an adlayer of CN on Al/Cu-terminated θ-CuAl2(101), 1.41 nm² cell by optB88-vdW//rev-vdW-DF2 (remark: not checked against measurements) → average formation energy per adsorbate at a coverage of 0.7 nm⁻², relative to gas-phase CH₄, NH₃ and H₂ 2.24 eV
Zr adatoms on Al-terminated D023-ZrAl₃(110), A = 1.47 nm² by r2SCAN+rVV10//rev-vdW-DF2 (remark: not checked against measurements; may be too high, as it was run without spin) → integral formation energy per adsorbate at 0.7 nm⁻², Zr(s) reference 0.43 eV, integral formation energy per adsorbate at 9.5 nm⁻², Zr(s) reference 0.06 eV, integral formation energy per adsorbate at 10.9 nm⁻², Zr(s) reference 0.06 eV, integral formation energy per adsorbate at 13.6 nm⁻², Zr(s) reference 0.09 eV, integral formation energy per adsorbate at 16.3 nm⁻², Zr(s) reference 0.20 eV
an adlayer of atomic H on Rh(100), 1.16 nm² cell by r2SCAN+rVV10//rev-vdW-DF2 → average formation energy per adsorbate with respect to H₂ gas, 16.3 adsorbates/nm² -0.58 eV, average formation energy per adsorbate with respect to H₂ gas, 21.5 adsorbates/nm² -0.54 eV, average formation energy per adsorbate with respect to H₂ gas, 23.2 adsorbates/nm² -0.52 eV
C₂H₅ overlayer on the Al/Cu-terminated η2-CuAl(001) surface, indexed with b < c < a, A = 1.23 nm² by r2SCAN+rVV10//rev-vdW-DF2 (remark: not checked against measurements; the surface itself rearranges; at best metastable in rev-vdW-DF2; a forced packing, past saturation; may be far too high, as forms that rebuild the surface were set aside) → average formation energy per adsorbate with respect to CH₄ and H₂ gases, 9.7 adsorbates/nm² 1.93 eV
adlayer of IrCp on Ir(100), A = 1.86 nm² by optB88-vdW//rev-vdW-DF2 (remark: not checked against measurements; a forced packing, past saturation) → mean formation energy per adsorbate at 5.4 per nm², against Ir(s), CH₄(g) and H₂(g) 5.68 eV
adlayer of TiCp on Si/Ti-terminated Ti5Si3(0001), A = 1.44 nm² by optB88-vdW//rev-vdW-DF2 (remark: not checked against measurements) → mean formation energy per adsorbate at 2.1 per nm², against Ti(s), CH₄(g) and H₂(g) 3.16 eV, mean formation energy per adsorbate at 3.5 per nm², against Ti(s), CH₄(g) and H₂(g) 3.68 eV
Al-terminated Ni₂Al₃(101̄1) with an adlayer of H atoms, A = 1.21 nm² by RPBE//rev-vdW-DF2 (remark: not checked against measurements; the surface itself rearranges) → average formation energy per adsorbate with respect to H₂ gas, 14.9 adsorbates/nm² 0.00 eV, average formation energy per adsorbate with respect to H₂ gas, 16.5 adsorbates/nm² 0.02 eV, average formation energy per adsorbate with respect to H₂ gas, 20.7 adsorbates/nm² 0.07 eV
adlayer of PtCp on Pt(111), A = 1.69 nm² by RPBE//rev-vdW-DF2 (remark: not checked against measurements; lies above a mixture of thinner and denser layers in rev-vdW-DF2) → mean formation energy per adsorbate at 1.8 per nm², against Pt(s), CH₄(g) and H₂(g) 6.68 eV, mean formation energy per adsorbate at 3.0 per nm², against Pt(s), CH₄(g) and H₂(g) 6.84 eV